First-principles data

With r²SCAN, we obtain for an O vacancy with added 2 F near the interface of amorphous HfO2 on amorphous InGa3Zn2O8 (1.0 Å into the amorphous HfO2 from interface 1) (remark: one site in one model; a metastable level in HSE06; the glass itself may hold the carrier; the same calculation in HSE06 missed its lab check) a transition level above valence band of amorphous InGa3Zn2O8 (+2/+1) of 0.61 eV.
With HSE06, we obtain for interstitial H near the interface of amorphous Al2O3 on amorphous InGa3Zn2O8 (2.4 Å into the amorphous Al2O3 from interface 2, bonded to 1 O at charge +1, bonded to 2 Al at charge -1) (remark: one site in one model; one charge is only metastable; this method missed its lab check) a transition level above valence band of amorphous InGa3Zn2O8 (+1/0) of 5.83 eV, a transition level below conduction band of amorphous InGa3Zn2O8 (+1/0) of -2.97 eV, a transition level above valence band of amorphous Al2O3 (+1/0) of 5.49 eV, a transition level below conduction band of amorphous Al2O3 (+1/0) of -0.06 eV, a transition level above valence band of amorphous InGa3Zn2O8 (+1/-1) of 4.07 eV and a transition level below conduction band of amorphous InGa3Zn2O8 (+1/-1) of -1.21 eV.